compound  functional  remark  result
free-standing 1H-WSe2 monolayer with one top-face Se monovacancy and a single F atom on the sheet  r²SCAN+rVV10  r2SCAN+rVV10 missed the one such barrier measured; bonds of the sheet break open  energy of the membrane-crossing transition state relative to the separated atom and sheet 0.82 eV; relative energy at the transition state for passing through the sheet (reference ½ F2) 1.66 eV; saddle-point energy for passage through the sheet, relative to the pristine-sheet adatom 2.34 eV
single Pb atom on suspended graphene with a hexavacancy (one C6 ring missing) whose 6 rim atoms are each saturated with one F  HSE06+rVV10 on r²SCAN+rVV10 geometries  the same calculation in r2SCAN+rVV10 missed its lab check  penetration transition-state energy vs. free atom 0.63 eV; saddle-point energy for permeation through the sheet, relative to an adatom on the pristine sheet 1.09 eV